Crystal; Symmetry; Case; Functional; Ionization potential (IP) [eV]
monoclinic AuSbSe3Sr (010); P21/m; 6.0 Å thick; HSE; 5.13